At the PBEsol level, neutral interstitial O (O_i) in Li2O (lithia) in Fm-3m, cubic (supercell size: 48 atoms) shows a greatest distance moved by any host atom of 0.721 Å. According to r²SCAN, neutral interstitial Ba (Ba_i) in Ba2ZrSnO6 in P4/mmm, tetragonal (supercell size: 30 atoms) has a greatest distance moved by any host atom of 0.603 Å. At the r²SCAN level, a neutral C interstitial in GeSi4C in P3m1 (24-atom cell) shows a greatest distance moved by any host atom of 0.640 Å. According to PBEsol, neutral interstitial O (O_i) in ordered Al0.25In0.75N in P-43m, cubic (supercell size: 32 atoms) has a greatest distance moved by any host atom of 0.764 Å. At the LDA level, neutral interstitial C (C_i) in rhombohedral aluminium carbide (supercell size: 28 atoms) shows a greatest distance moved by any host atom of 0.672 Å. According to PBEsol, a neutral P interstitial in KMgP in P4/nmm (24-atom cell) has a greatest distance moved by any host atom of 1.107 Å. According to PBEsol, a neutral N interstitial in NiB in Cmcm (24-atom cell) has a greatest distance moved by any host atom of 0.617 Å. According to PBE, a neutral missing Al atom (VAl) in GaAlNP in R3m, rhombohedral (supercell size: 28 atoms) has a greatest distance moved by any host atom of 0.778 Å. At the PBE+D3(BJ) level, a neutral Bi interstitial in Bi2Te3 in R-3m (under -2.25% of biaxial strain in the (0001) plane, 35-atom cell) shows a greatest distance moved by any host atom of 0.299 Å. At the PBEsol level, neutral interstitial La (La_i) in tetragonal lanthanum oxide fluoride (supercell size: 24 atoms) shows a greatest distance moved by any host atom of 0.279 Å. At the r²SCAN level, neutral interstitial O (O_i) in cubic indium digermanate (supercell size: 44 atoms) shows a greatest distance moved by any host atom of 0.934 Å. According to PBE, neutral interstitial C (C_i) in cubic diamond (carbon) (supercell size: 32 atoms) has a greatest distance moved by any host atom of 0.629 Å. At the PBE level, neutral interstitial Si (Si_i) in PtPdSi2 in Pmn21, orthorhombic (supercell size: 32 atoms) shows a greatest distance moved by any host atom of 1.884 Å. At the r²SCAN level, neutral interstitial H (H_i) in hcp yttrium (supercell size: 36 atoms) shows a greatest distance moved by any host atom of 0.147 Å. According to PBE, neutral interstitial O (O_i) in rutile molybdenum(IV) oxide (supercell size: 24 atoms) has a greatest distance moved by any host atom of 0.478 Å. At the r²SCAN level, neutral interstitial H (H_i) in stishovite (silicon dioxide) (supercell size: 24 atoms) shows a greatest distance moved by any host atom of 0.183 Å. At the PBEsol level, a neutral C interstitial in hcp Ag in P63/mmc (36-atom cell) shows a greatest distance moved by any host atom of 0.108 Å. At the PBE level, neutral interstitial Ga (Ga_i) in ordered Ga0.5Al0.5P in R3m, rhombohedral (supercell size: 28 atoms) shows a greatest distance moved by any host atom of 0.288 Å. According to PBE, neutral interstitial Sn (Sn_i) in ordered Sn0.5GeSi1.5N4 in Pm, monoclinic (supercell size: 42 atoms) has a greatest distance moved by any host atom of 2.387 Å. According to PBE+D3(BJ), neutral interstitial S (S_i) in ordered WS0.25Se1.75 in P3m1, trigonal (supercell size: 36 atoms) has a greatest distance moved by any host atom of 1.459 Å. According to PBE, a neutral Mn interstitial in In2Mn2O7 in Fd-3m (44-atom cell) has a greatest distance moved by any host atom of 0.368 Å. At the PBE level, neutral interstitial S (S_i) in InPS4 in I-4, tetragonal (supercell size: 30 atoms) shows a greatest distance moved by any host atom of 0.709 Å. At the PBE level, neutral interstitial Cu (Cu_i) in spinel zinc indate in Fd-3m, cubic (supercell size: 28 atoms) shows a greatest distance moved by any host atom of 1.282 Å. According to PBEsol, neutral interstitial H (H_i) in tetragonal tungsten silicide in I4/mmm, tetragonal (supercell size: 27 atoms) has a greatest distance moved by any host atom of 0.151 Å.